DFT results

## triclinic strontium phosphide SrP₁₅ [P1̄]
r2SCAN+rVV10 results
resistivity times mean free path along worst axis: 99.3 ×10⁻¹⁶ Ω m²